DFT results

- ordered Hg0.5Cd0.5Se (Pmn21, no. 31), (010) slab, outermost layer CdSe, subsurface CdSe, from the bulk band edges: HSE06 hybrid DFT CBM depth below vacuum 5.41 eV
- BeGeAs2 (I-42d, no. 122), (110) slab, outermost layer As, subsurface BeGe, from the bulk band edges: HSE06 hybrid DFT CBM depth below vacuum 4.07 eV